Simulation summary

Crystal & System & Method & Aluminum-27 nuclear quadrupole coupling eQV_zz/h [MHz] & Quadrupolar asymmetry parameter η$_Q$ & net unpaired spin inside the atomic Voronoi polyhedron [electrons] & PAW-sphere s spin population of the atom [electrons] & N$_p$↑ − N$_p$↓ in the atom's PAW sphere [electrons] & d contribution to the site's PAW-sphere spin magnetisation [electrons] \\
\hline
AlN (aluminium nitride) & aluminum-site boron complexed with aluminum-site silicon (BAl–SiAl), charge 0, spin 1/2, about C1 symmetry, nucleus: Al with 4 N at 1.88 to 1.95 Å, 3.21 Å from the atom with the most spin & HSE06 & -4.27 & 0.85 & 0.022 & 0.009 & 0.007 & 0.001 \\